Calculated properties

alpha-cristobalite SiO<sub>2</sub> (101) surface carrying 4.9 × 10¹⁴ single silanols/cm², band of the bend of OH bonded to Hf and Si (one mode per cell) at the reacting site before the step O-HfCl3* + iPrOH → O-HfCl2(OiPr)* + HCl (earlier: HfCl4 binds at O-H and loses Cl as HCl), 1.6 nm² cell
functional: PBEsol
remark: such values missed their lab check in r2SCAN+rVV10
band position (harmonic approximation): 1143 cm-1